Computed values

| Formula | Symmetry | Functional | Result |
|---|---|---|---|
| HfZrN2 | C2/m | WC | density of states within about 0.4 eV of the Fermi level 0.303 states/eV per atom |
| FeCoPdNi | Pmmm | r2SCAN+rVV10 | density of states within about 0.4 eV of the Fermi level 0.509 states/eV per atom; spin polarisation near the Fermi level -49.41 %; largest spin moment on one atom 3.121 μB |
| Mn6Zn2CN | P4/mmm | SCAN | density of states within about 0.4 eV of the Fermi level 0.493 states/eV per atom; spin polarisation near the Fermi level -19.89 %; largest spin moment on one atom 3.217 μB |
| GeSiCSn | P3m1 | DFT (PBEsol) | density of states within about 0.4 eV of the Fermi level 0.092 states/eV per atom |